Q: What does SCAN+rVV10 give for a CoNiCuAl(110) slab [F-43m] (7.9 Å thick) (remark: doubtful)?
A: The work function Φ is 4.9 eV.

Q: What does PBEsol give for a Ti2MoCu(110) slab [Fm-3m] (8.7 Å thick)?
A: The work function Φ is 4.5 eV.

Task: estimate the LDA result for an InAlAsSb(100) slab [Pmmn] (7.5 Å thick).
Answer: work function Φ 4.4 eV

Task: estimate the SCAN+rVV10 result for the (010) surface of WAlO4 [Cmmm] (13.3 Å film) (remark: doubtful).
Answer: work function Φ 5.3 eV

Q: What does r2SCAN+SOC give for a Zr2AuB2(110) slab [Cmmm] (6.1 Å thick)?
A: The work function Φ is 3.2 eV.

Q: What does PBEsol give for a MnCoNi2(100) slab [I4/mmm] (6.9 Å thick)?
A: The work function Φ is 4.7 eV.

Task: estimate the HSE06 result for an YScIr(010) slab [Pnma] (12.7 Å thick).
Answer: work function Φ 3.2 eV

Task: estimate the r2SCAN result for the (010) surface of La5FeAg2 [Pbam] (12.2 Å film).
Answer: work function Φ 3.0 eV

Task: estimate the PBEsol result for an AuCu4(010) slab [Immm] (5.3 Å thick) (remark: doubtful: the k-mesh, or the interpolation on it, may be too coarse).
Answer: work function Φ 4.7 eV

Q: What does r2SCAN give for a (110)-oriented film of LaSc2Al3 (slab thickness of about 12 Å, surface indexed in the ordered cell)?
A: The work function Φ is 3.4 eV.

Q: What does PBEsol give for a ZrPd4Al3(10-10) slab [R-3m] (5.0 Å thick)?
A: The work function Φ is 4.4 eV.

Q: What does HSE06 give for the (100) surface of Ir2Co [C2/m] (14.0 Å film)?
A: The work function Φ is 5.0 eV.